Calculated properties

formula & case & theory & remark & 0 K thermochemical threshold energy [eV] \\
\hline
gas-phase dissociative ionization e⁻ + Zr(SMe)4 → Zr(SMe)3 + SMe⁺ + 2 e⁻ & - & B2GP-PLYP-D3(BJ)//ωB97X-D3(BJ) & not checked against measurements & 12.95 \\
the gas-phase dissociative electron attachment e⁻ + ReBr → Re + Br⁻ & - & r2SCAN-D4//ωB97X-D3(BJ) & not checked against measurements; a ground state's spin is unsure & -0.17 \\
the gas-phase dissociative electron attachment e⁻ + GaH(OH) → Ga(OH) + H⁻ & - & B2GP-PLYP-D3(BJ)//ωB97X-D3(BJ) & not checked against measurements & 0.48 \\
electron-induced loss of a singly charged fluorine cation from gas-phase TaF4Cl leaving neutral TaF3Cl and 2 free electrons & - & ωB97M-V//ωB97X-D3(BJ) & not checked against measurements & 23.27 \\
gas-phase dissociative electron attachment e⁻ + InMe2(PH3) → InMe2⁻ + PH3 & - & PBE0-D3(BJ)//ωB97X-D3(BJ) & not checked against measurements & -0.88 \\
reaction InH2Cl(g) + e⁻ → InHCl(g) + H⁻(g) & - & r2SCAN-D4//ωB97X-D3(BJ) & not checked against measurements & 2.11 \\
gas-phase DI channel e⁻ + F3NO → 2e⁻ + NF3⁺ + O & - & B2GP-PLYP-D3(BJ)//ωB97X-D3(BJ) & not checked against measurements & 15.36 \\
gas-phase dissociative electron attachment e⁻ + SiHMe2 → SiHMe + CH3⁻ & - & r2SCAN-D4//ωB97X-D3(BJ) & not checked against measurements & 3.00 \\
gas-phase DI channel e⁻ + RuOI → 2e⁻ + RuO⁺ + I & - & r2SCAN-D4//ωB97X-D3(BJ) & not checked against measurements; includes a large, rough spin-orbit shift; a ground state's spin is unsure & 11.76 \\
gas-phase dissociative ionization e⁻ + SiH2(NHtBu)2 → SiH2(NHtBu) + NHtBu⁺ (rearranged) + 2 e⁻ & - & B2GP-PLYP-D3(BJ)//ωB97X-D3(BJ) & not checked against measurements & 9.19 \\
the gas-phase dissociative electron attachment e⁻ + IrO2 → IrO + O⁻ & - & ωB97M-V//ωB97X-D3(BJ) & not checked against measurements; unsure, as CCSD(T) disagrees; includes a large, rough spin-orbit shift; a ground state's spin is unsure & 3.76 \\
gas-phase dissociative electron attachment e⁻ + AlMe3(NH3) → AlMe2(NH3)⁻ + CH3 & - & PBE0-D3(BJ)//ωB97X-D3(BJ) & not checked against measurements & 3.29 \\
gas-phase dissociative ionization e⁻ + i-C3F7CN → i-C3F7⁺ + CN + 2 e⁻ & parent molecule: heptafluoroisobutyronitrile & r2SCAN-D4//ωB97X-D3(BJ) & - & 14.48 \\
reaction SnHI2(g) + e⁻ → SnI2(g) + H⁻(g) & - & PBE0-D3(BJ)//ωB97X-D3(BJ) & not checked against measurements & 0.61 \\
the gas-phase dissociative ionization e⁻ + CF2I → CFI⁺ + F + 2 e⁻ & - & B2GP-PLYP-D3(BJ)//ωB97X-D3(BJ) & not checked against measurements & 13.36 \\
the gas-phase ion-pair formation e⁻ + MgCp(NHMe) → MgCp⁻ + NHMe⁺ (rearranged) + e⁻ & - & PBE0-D3(BJ)//ωB97X-D3(BJ) & not checked against measurements & 8.13 \\
gas-phase dissociative ionization e⁻ + SrMe2 → SrMe + CH3⁺ + 2 e⁻ & - & B2GP-PLYP-D3(BJ)//ωB97X-D3(BJ) & not checked against measurements & 11.65 \\
gas-phase dissociative ionization e⁻ + nBuOH → CH3CH2CH2CH2O + H⁺ + 2 e⁻ & parent molecule: 1-butanol & B2GP-PLYP-D3(BJ)//ωB97X-D3(BJ) & this method's mean absolute error is over its lab check's limit & 17.89 \\
the gas-phase dissociative electron attachment e⁻ + SnH2(py) → SnH(py)⁻ + H & py: pyridine & CCSD(T)//ωB97X-D3(BJ) & not checked against measurements; a ground state's spin is unsure & 2.02 \\
reaction SiHClBr2(g) + e⁻ → SiHClBr(g) + Br⁻(g) & - & r2SCAN-D4//ωB97X-D3(BJ) & not checked against measurements & 0.51 \\
the gas-phase ion-pair formation e⁻ + IrHF2 → IrHF⁺ + F⁻ + e⁻ & - & CCSD(T)//ωB97X-D3(BJ) & not checked against measurements & 10.82 \\
gas-phase ion-pair formation e⁻ + Co(CO)(NO)(SMe2) → Co(CO)(SMe2)⁺ + NO⁻ + e⁻ & - & B2GP-PLYP-D3(BJ)//ωB97X-D3(BJ) & not checked against measurements & 7.34 \\
gas-phase dissociative electron attachment e⁻ + NbF4(NHMe) → NbF4 + NHMe⁻ & - & B2GP-PLYP-D3(BJ)//ωB97X-D3(BJ) & not checked against measurements & 3.06 \\
gas-phase dissociative ionization e⁻ + Fe(acac) → Fe + acac⁺ (rearranged) + 2 e⁻ & acac: acetylacetonato & PBE0-D3(BJ)//ωB97X-D3(BJ) & not checked against measurements; a ground state's spin is unsure & 11.90 \\
reaction TaCl3I(g) + e⁻ → TaCl3(g) + I⁻(g) & - & PBE0-D3(BJ)//ωB97X-D3(BJ) & not checked against measurements; a ground state's spin is unsure & 0.06 \\
the gas-phase dissociative ionization e⁻ + SeOCl2 → SeOCl + Cl⁺ + 2 e⁻ & - & B2GP-PLYP-D3(BJ)//ωB97X-D3(BJ) & not checked against measurements & 15.06 \\
gas-phase ion-pair formation e⁻ + Cu(OtBu) → Cu⁻ + OtBu⁺ (rearranged) + e⁻ & - & B2GP-PLYP-D3(BJ)//ωB97X-D3(BJ) & not checked against measurements & 7.46 \\
electron-induced loss of a singly charged hydrogen cation from gas-phase CH2FCHF2 leaving neutral CH2FCF2 and 2 free electrons & parent molecule: 1,1,2-trifluoroethane & r2SCAN-D4//ωB97X-D3(BJ) & - & 17.64 \\
the gas-phase dissociative ionization e⁻ + InMe2(OSiH3) → InMe(OSiH3) + CH3⁺ + 2 e⁻ & - & r2SCAN-D4//ωB97X-D3(BJ) & not checked against measurements & 12.50 \\
gas-phase DI channel e⁻ + RuF(CO) → 2e⁻ + Ru(CO)⁺ + F & - & PBE0-D3(BJ)//ωB97X-D3(BJ) & not checked against measurements & 11.85 \\
the gas-phase dissociative electron attachment e⁻ + SiPhF3 → SiF3 + Ph⁻ & - & ωB97M-V//ωB97X-D3(BJ) & not checked against measurements & 3.65 \\
electron-induced loss of a singly charged bromine cation from gas-phase NiBr2 leaving neutral NiBr and 2 free electrons & - & ωB97M-V//ωB97X-D3(BJ) & not checked against measurements & 14.72 \\